Computed values

Calculations on Fe2Ti2O7 [Cc] with r2SCAN+U yield a total magnetic moment per atom of 0.00 μB per atom.